MACE-MPA-0 (machine-learned potential) predicts that Pb2LaNbS2O4 (space group Pmm2) has a highest zone-centre vibration of the computed cell of 675.2 cm⁻¹. GGA-PBEsol predicts that SnWO5 (space group Pmc2_1) has a formation energy of -1.8 eV/atom. GGA-PBE predicts that NaCu3TiSe4 (space group P-43m) has a static dielectric constant of 8. WC gives the BaPbSSe (11-20) surface (space group R3m) (4.5-Å-thick slab) (remark: doubtful: it includes the strain energy of another functional's geometry) a surface energy of 0.4 J/m2.